wz-ZnO with Ti and compensating vacancies on 2.08% and 2.08% of the cation lattice sites, respectively, fully relaxed, single Zn$_{46}$TiO$_{48}$ SQS | PBEsol (remark: the same calculation in r2SCAN+rVV10 missed its lab check) | ε$_∞$,⊥: 5.10 | high-frequency dielectric constant parallel to the c axis: 5.19
gas-phase reaction GeF⁻ → Ge⁻ + F | ωB97M-V//ωB97X-D3(BJ) (remark: not checked against measurements) | dissociation energy (T = 0 K): 5.03 eV